| Crystal | Case | Functional | Remark | Result |
|---|---|---|---|---|
| pristine iridium (111) substrate | Si atom (in Br2Si; bonded to 2 Br, and to 2 Ir of the surface) of reacted SiBr4 (split into Br2Si (on Ir) and 2 × Br (on Ir)), adsorbed at a surface density of 0.98 × 10¹⁴ per cm² | r²SCAN+rVV10 | other products may be lower | minimum Si–Br bond length 2.21 angstrom; d_max(Si–Br) 2.37 angstrom; minimum adsorbate–substrate bond length d(Si–Ir) 2.29 angstrom; longest Si–Ir bond length to the surface 2.30 angstrom; height above the topmost non-hydrogen atom of the adsorbate-free surface 1.9 angstrom |
| pristine copper (111) substrate | Si atom (in Br3Si; bonded to 3 Br, and to 3 Cu of the surface) of reacted SiBr4 (split into Br3Si (on Cu) and Br (on Cu)), adsorbed at a surface density of 1.14 × 10¹⁴ per cm² | r²SCAN+rVV10 | other products may be lower | minimum Si–Br bond length 2.25 angstrom; d_max(Si–Br) 2.36 angstrom; minimum adsorbate–substrate bond length d(Si–Cu) 2.36 angstrom; longest Si–Cu bond length to the surface 2.57 angstrom; height above the topmost non-hydrogen atom of the adsorbate-free surface 2.0 angstrom |